formula; symmetry; system; functional; result
Ti2GeO6; P42/mnm; -; r2SCAN meta-GGA; electronic permittivity by r2SCAN 5.96
Bi14Au14Ba13 (0001) surface; P-3; -; r2SCAN meta-GGA; work function 1.88 eV
AlLiO2; Fd-3m; -; DD-RSH-CAM; computed excess of the least direct gap over the band gap by DD-RSH-CAM 0.02 eV
CrRbTe2; R-3m; -; r²SCANh; formation energy -0.86 eV/atom
CoB; Cmcm; (111) surface; r2SCAN meta-GGA; work function 5.26 eV
Zr4SrN5; C2/m; -; r2SCAN meta-GGA; volume 13.0 Å³/atom
MgGd2La2CaSi2O12; I41/acd; -; r2SCAN meta-GGA; "shear modulus 56 GPa; Young's modulus 146 GPa"
marcasite-type RuN2; -; -; r2SCAN meta-GGA; "shear modulus 180 GPa; Young's modulus 453 GPa"